{"formula": "GaN (gallium nitride)", "case": "substitutional Mn impurity at the Ga site, charge state +2, 2 unpaired electrons", "xc": "GGA-PBEsol", "remark": "from a small supercell, whose images affect the defect strongly", "Mn-N bond length (4 nearest N atoms) [Å]": 1.81, "Mn–N stretching force constant for the 4 nearest N neighbors [eV/Å²]": 11.6}